Task: estimate the PBE0-D3(BJ)//ωB97X-D3(BJ) result for the gas-phase oxidative addition MoHCp(CO)2 + HCl → MoH2CpCl(CO)2 (remark: the same calculation in ωB97M-V missed its lab check on transition metals' reaction enthalpies).
Answer: reaction enthalpy at 298 K -123.8 kJ/mol

Task: estimate the r²SCAN+rVV10 result for ferroelectric orthorhombic (Pca2_1) Hf0.5Zr0.5O2(111) sandwiched between short-circuited Ir(111) electrodes (6 cation planes thick, ordered alloy, fcc Ir strained to fit the film, abrupt single-domain model, polarization counted from cubic fluorite, with 1/2 O added for each outermost cation at its top interface, polarized away from the top interface, planes counted from the interface that the polarization points away from) (remark: not checked against measurements).
Answer: mean cation Bader charge in cation plane 1 2.65 e, mean cation Bader charge in cation plane 2 2.67 e, mean cation Bader charge in cation plane 3 2.67 e, mean cation Bader charge in cation plane 4 2.67 e, mean cation Bader charge in cation plane 5 2.67 e and mean cation Bader charge in cation plane 6 2.56 e

Task: estimate the HSE06 on r²SCAN geometries result for a Zn atom (bonded to 4 O at 1.91 to 2.02 Å) (the highest in coupling of 3 such) in a-InGaZnO (In:Ga:Zn = 2:1:2) (melt-quench model no. 6, without defects) (remark: such values missed their lab check; a learned potential made the glass).
Answer: quadrupole coupling C_Q of ⁶⁷Zn 18.3 MHz

Q: What does DFT (r2SCAN) give for an O atom (bonded to 3 In and 1 Zn at 2.01 to 2.26 Å) in amorphous ternary oxide containing indium and zinc in a mole ratio of 2 to 1 (melt-quench model no. 4, without defects) (remark: such values missed their lab check; a learned potential made the glass)?
A: The quadrupole coupling C_Q of ¹⁷O is 1.20 MHz and the field-gradient asymmetry η is 0.73.

Q: What does DFT (r2SCAN) give for interstitial H near the interface of Si4O5N2 on Si(001) (0.0 Å into the amorphous Si4O5N2 from interface 1, bonded to 1 Si at charge +1, bonded to 1 Si at charge -1) (remark: one site in one model; includes a wider rearrangement of the stack; its rebonding leaves an atom further out short of a bond; not converged with the cell's size; the same calculation in HSE06 missed its lab check)?
A: The effective correlation energy U (charge 0) is 0.29 eV.

Task: estimate the HISS result for the silicon-silicon pair (SiHf–SiHf) in monoclinic HfO2 (spin state with total moment 0 μB for defect charge 0 and 1 μB for defect charge -1) (remark: one charge is never the lowest (negative U); one vibration describes it poorly; from an extrapolated curve; such values missed their lab check).
Answer: Huang Rhys factor (charge -1, from the geometry of charge 0) 91

Q: What does DFT (r2SCAN) give for an O atom (neighbours Zn at 1.89 Å (which has 4 O), In at 2.19 Å (6 O), In at 2.21 Å (5 O), In at 2.27 Å (5 O); 3.0 Å from the defect) at an O vacancy (charge 0; the missing O was bonded to 3 In and 1 Zn; nearest metals In at 2.0 Å, In at 2.1 Å, Zn at 2.5 Å, In at 2.7 Å and Zn at 2.9 Å) in a-InGaZnO (In:Ga:Zn = 3:1:1) (remark: such values missed their lab check; a learned potential made the glass; it may ionize in a larger cell; the sign means little, as η is near 1)?
A: The quadrupole coupling C_Q of ¹⁷O is 1.88 MHz and the field-gradient asymmetry η is 0.99.

Task: estimate the DFT (r2SCAN) result for an O atom (bonded to 2 Ga and 1 Zn; 3.48 Å from the defect) at interstitial H (charge +1; as a hydroxyl; nearest metals Ga at 2.5 Å, In at 2.6 Å, Zn at 2.7 Å, In at 2.8 Å and Ga at 2.8 Å) in a-InGaZnO (In:Ga:Zn = 2:3:1) (remark: such values missed their lab check; a learned potential made the glass).
Answer: quadrupole coupling C_Q of ¹⁷O 5.62 MHz and field-gradient asymmetry η 0.66

Q: What does rev-vdW-DF2 give for an ordered monolayer of C6H6O (R-OH → RO* + H*, R = phenyl, H* on a surface anion) on (001) face of bare monoclinic ZrO2 (molecular coverage 3.73 nm⁻², 1 per periodic cell) (remark: this kind of calculation missed its lab check; such changes were mostly too negative; the surface may rebuild to a lower form)?
A: The change in work function on coating (the step in the vacuum level, with no band bending) is -0.74 eV.

Q: What does HSE06-D3(BJ)//r²SCAN+rVV10 with a ωB97M-V cluster correction give for the etch step (*O)3Si(OH) + HF(g) + HF(g) → (*O)3SiF + HF(g) + H2O(g) (HF replacing OH, with a second HF as the proton's relay) on amorphous SiO2 with 1.4 free OH per nm² (at the Si that starts bonded to O at 1.62, O at 1.63, O at 1.65 and O at 1.66 Å, whose 1.62 Å bond breaks, 1.45 nm² cell) (remark: r2SCAN+rVV10 missed its lab check on barriers; a higher saddle may lie on the way; one patch of a glass that a learned potential made; one site of one small amorphous model; the barrier may be largely the molecule's release from another site; the surface is metastable, as it has a lower form)?
A: The activation barrier (from the adsorbed state) is 1.11 eV, the transition-state energy (relative to the separated reactants) is -0.19 eV and the reverse barrier (from the adsorbed products) is 0.67 eV.

Task: estimate the RPBE on r²SCAN+rVV10 geometries result for a T-phase (P4mm) PbTiO3 (001) layer between two grounded Au (001) contacts (thickness 16 cation planes, TiO2 at the lower interface and PbO at the upper, fcc Au at the film's in-plane lattice constant, abrupt interfaces, one domain, P↑ pointing at the top interface) (remark: not checked against measurements; the electrode is strained by up to 5.7%; a band edge may be pinned at the Fermi level).
Answer: out-of-plane electric field in the film (negative if it opposes the polarization) -2.5 MV/cm

Task: estimate the r²SCAN+rVV10 result for SiH3(NMe2) adsorbed on Si(111), with one OH on each top Si atom (coverage 0.87 per nm², intact) (remark: an idealized termination).
Answer: shortest hydrogen bond (O-H···N, from the surface's H to the acceptor) 1.73 Å, largest change in Si-N bond length on adsorption 0.027 Å and largest change in C-N bond length on adsorption 0.018 Å

Task: estimate the r²SCAN-D4//ωB97X-D3(BJ) result for the gas-phase ligand exchange RhCl3 + Si(CH3)3(N(CH3)2) → Rh(N(CH3)2)Cl2 + SiCl(CH3)3 (remark: not checked against measurements; a ground state's spin is unsure).
Answer: activation enthalpy at 298 K (from separated reactants, triplet path) -68.2 kJ/mol

Q: What does DFT (r2SCAN) give for one additional C atom incorporated in an amorphous Ti35Al15N50 matrix (in one cell, at the most stable site, with nearby atoms Al 1.91, Ti 2.04, Ti 2.07, Ti 2.14, Ti 2.32 Å away) (remark: a most stable site has a host atom moved to another place, and a lower one may have been missed; a learned potential made the glass)?
A: The Bader charge of C is -2.14 e, the rough partial volume of C is 7.0 Å³, the change in the cell's magnetic moment on adding C is -0.68 μB and the largest displacement of a host atom (one of N) is 2.35 Å.

Q: What does PBEsol on rescaled r²SCAN geometries give for Cl trapped at a vacancy of Mo in MoSi2 (space group I4/mmm) (remark: not checked against measurements)?
A: The log10 of the vacancies per host atom needed to trap half of the Cl (100 °C) is -75.4, the log10 of the vacancies per host atom needed to trap half of the Cl (400 °C) is -42.0 and the log10 of the vacancies per host atom needed to trap half of the Cl (800 °C) is -26.5.

Task: estimate the HSE06 (relaxed in HSE06) result for H_i in a-In-Al-Zn-O (In:Al:Zn = 3:1:2) (site-averaged) (remark: a learned potential made the glass; not checked against measurements; leaves out levels buried in the valence band, so may be too shallow; some of its traps are shallow in r2SCAN, and may ionise in a larger cell).
Answer: filled Kohn-Sham defect level relative to the conduction band minimum (charge -1, as a hydroxyl beside two trapped electrons) -0.87 eV

Task: estimate the HISS result for interstitial H near the interface of amorphous La2O3 on amorphous SiO2 (2.8 Å into the amorphous La2O3 from interface 1, bonded to 1 La + 1 O at charge +1, bonded to 4 La at charge -1) (remark: one site in one model; not converged with the cell's size; its depth differs with its charge; the same calculation in HSE06 missed its lab check).
Answer: transition level above valence band of amorphous La2O3 (+1/-1) 3.75 eV

Task: estimate the DD-r²SCAN + one-dimensional multiphonon theory with HSE06 coupling result for a native oxygen interstitial (O_{i}) in HfZrO4 (space group No. 7) (spin state with total moment 1 μB for defect charge -1 and 0 μB for defect charge -2) (remark: one charge is never the lowest (negative U); the host also self-traps holes; from an extrapolated curve; near or past the s-wave limit, so it only shows fast capture; depends on where the coupling is taken; such values missed their lab check badly, and real capture can be far faster).
Answer: direct multiphonon capture cross-section at 300 K (hole capture at charge -2) 1.3e-14 cm²

Task: estimate the r²SCAN ΔSCF on r²SCAN+rVV10 geometries result for an O atom (bonded to H and C, and to Ti of the surface; donating an H bond to F) of intact adsorbed iPrOH on fluorinated anatase TiO2(101), with 5.2 terminal F and 5.2 bridging F per nm² (coverage 0.86 per nm²) (remark: not checked against measurements).
Answer: core-level O 1s binding-energy shift (relative to O bonded to H and C in gaseous iPrOH) 0.93 eV, initial-state part of the O 1s shift (relative to O bonded to H and C in gaseous iPrOH) 3.07 eV and final-state (screening) part of the O 1s shift (relative to O bonded to H and C in gaseous iPrOH) -2.14 eV

Q: What does DD-PBE0 give for interstitial F in non-crystalline Ga-Zn oxide of metal ratio Ga:Zn = 2:1 (at a site where it rests at charge -1 as a fluoride ion, with F bonded to Zn at 2.05 Å, Zn at 2.09 Å, Zn at 2.29 Å, Zn at 2.33 Å, Fermi level at the conduction band minimum, against ½F2) (remark: a learned potential made the glass; not checked against measurements; one site in one model; includes a lasting rearrangement of the glass)?
A: The formation energy (charge -1) is -4.36 eV.

Q: What does RPBE give for P replacing Ru at the coincidence heterointerface of RuAl(110) and the N-terminated (111) face of TiN (one solute atom per 1.64 nm², with TiN strained 1.7% and -1.2% to fit a 13:21 surface-cell match at 11.3° rotation) (remark: not checked against measurements; an idealized interface, with no sites tried inside the TiN)?
A: The segregation energy from a substitutional site in bulk RuAl (negative if bound) (most stable site) is -1.16 eV.

Task: estimate the DFT (r2SCAN) result for iodine hopping between interstitial positions in TaN (space group No. 187) (resting state: I_N + kicked-out N, values at the highest TS for 3D diffusion, I coordination: 2 N + 3 Ta, off-lattice host N) (remark: rough, from a coarse k-mesh).
Answer: relaxation volume 37.0 Å³

Q: What does hybrid DFT (HSE06) give for Sc on Al's site next to Sc on Al's site in wurtzite AlN (space group P63mc) (in its lowest form at each charge) (remark: its two charges lie on unlike sites or axes; not checked against measurements)?
A: The transition level above the valence band top at a hydrostatic volume change of -1.5% (0/-1) is 5.263 eV, the transition level above the valence band top at a hydrostatic volume change of +1.5% (0/-1) is 5.159 eV, the transition level above the valence band top at -2% biaxial strain in the (001) plane (0/-1) is 5.339 eV, the transition level above the valence band top at +2% biaxial strain in the (001) plane (0/-1) is 5.037 eV, the transition level above the valence band top at -1% strain under uniaxial stress along [100] in the most favourable orientation (0/-1) is 5.227 eV and the transition level above the valence band top at +1% strain under uniaxial stress along [100] in the most favourable orientation (0/-1) is 5.176 eV.

Q: What does hybrid DFT (HSE06) give for the hydrogen-aluminum pair (H_{i}–Al_{Y}) in C-type Y2O3 (charge +2, spin 1/2, on the Y site with 6 O at a mean 2.28 Å, about C1 symmetry, nucleus: H with 1 O at 0.98 Å and 2 Y at 2.74 Å, part of the defect, 3.6 Å from the atom with the most spin)?
A: The isotropic ¹H hyperfine coupling a is -0.33 MHz, the axial ¹H hyperfine coupling b (A∥ = a + 2b) is 1.54 MHz and the net spin on the atom (in its Voronoi cell) is 0.000 electrons.

Q: What does r²SCAN on HSE06 geometries give for the magnesium-carbon pair (MgB–CB) in h-BN (at the measured lattice, charge +1, spin 1/2, about C1 symmetry, nucleus: N with 3 B at 1.45 to 1.46 Å, 2.41 Å from the atom with the most spin) (remark: in a test radical the isotropic part was over 25% off the all-electron value)?
A: The isotropic ¹⁴N hyperfine coupling a is 7.98 MHz and the axial ¹⁴N hyperfine coupling b (A∥ = a + 2b) is 2.49 MHz.

Task: estimate the DFT (r2SCAN) result for F at the (11-24)[1-100] symmetric tilt grain boundary in hcp Ru (substituting for Ru, 1.55 solute atoms per nm²).
Answer: shortest F-Ru distance 2.09 Å, Bader charge of the F solute -0.72 e and expansion normal to the boundary, relative to the clean one -0.07 Å

Q: What does DD-r²SCAN give for a silver interstitial defect (Ag_{i}) in sapphire (Al2O3) (spin state with total moment 2 μB for defect charge +3 and 1 μB for defect charge +2) (remark: the same atoms are lower as another defect; such values missed their lab check)?
A: The emission width at 0 K (electron capture at charge +3) is 0.77 eV.

Q: What does rev-vdW-DF2 give for the surface reaction SiH4(ad) → SiH3(ad) + H(ad) on the Si termination of C54-TiSi2(111) in the presence of 15.4 preadsorbed F atoms per nm² (simulation cell of 1.36 nm² in the surface plane) (remark: this method missed its lab check on clean surfaces' barriers; the surface itself rearranges; the layer rearranges into a lower form than its reference; the layer has a lower arrangement that the search missed; counts from the reactant's rearranged layer; may include a further rebuilding of the surface; the barrier may be too low, as DFT didn't follow the whole path)?
A: The activation barrier from the adsorbed reactant is 1.34 eV.

Q: What does r²SCAN+rVV10 give for a single Au adatom on Rh(100) (remark: the program warned about an electronic state)?
A: The distance to the nearest Rh atom (at its lowest site) is 2.69 Å, the height above the clean surface's outermost atom (at its lowest site) is 1.88 Å, the Bader charge (at its lowest site) is -0.22 e and the magnitude of its Hirshfeld spin moment (at its lowest site) is 0.00 μB.

Q: What does DFT (r2SCAN) give for an O atom (bonded to 1 In and 2 Ga; 2.90 Å from the defect) at an O vacancy with one H 3.7 Å away (charge -1; as H on metal; the missing O was bonded to 1 In and 2 Ga; the metals nearest to the vacant site are In at 1.5 Å, In at 2.0 Å, In at 2.4 Å, In at 3.3 Å and Ga at 3.3 Å) in amorphous ternary oxide containing indium and gallium in a mole ratio of 1 to 1 (remark: not checked against measurements; a learned potential made the glass; it may ionize in a larger cell; metals trap two of the electrons, and in HSE06 such forms are almost never as stable as charge +1; without the cell's charged background, about 0.2 eV higher per unit of positive charge; with the core hole its sign may differ)?
A: The initial-state O 1s binding-energy shift (relative to its element's mean in the defect-free film) is 0.47 eV and the initial-state O 1s binding-energy shift (relative to the same atom without the defect) is 0.07 eV.

Task: estimate the ωB97M-V/SMD//B3LYP-D4 result for the aqueous HfF3-OHf(OH)3 + H3PO4 reaction (Hf–O cleavage, HfO2 cluster model) (3 additional explicit H₂O, etchant at 1 mol L⁻¹, path starting with binding of the new group at the metal center) (remark: this method missed its lab check; in ωB97M-V/SMD it lies below a neighboring minimum, so is no barrier from that side; includes the metal's uptake of water; the metal may hold too few waters; forms with a further bridge, which can be much lower, were left out).
Answer: Gibbs energy of the first transition state relative to the separated reactants (Hf-O forms, 25 °C) -114.3 kJ/mol

Q: What does PBEsol with a finer k-mesh on r²SCAN+rVV10 geometries give for ferroelectric orthorhombic (Pca2_1) Hf0.5Zr0.5O2(111) sandwiched between short-circuited Rh(111) electrodes (6 cation planes thick, ordered alloy, fcc Rh strained to fit the film, abrupt single-domain model, polarization counted from cubic fluorite, with 1/2 F added for each outermost cation at its top interface, polarized away from the top interface) (remark: the same calculation in HSE06 missed its lab check)?
A: The electron barrier (interface that the polarization points away from) is 1.85 eV, the electron barrier (interface that the polarization points toward) is 1.92 eV, the hole barrier (interface that the polarization points away from) is 2.20 eV and the hole barrier (interface that the polarization points toward) is 2.12 eV.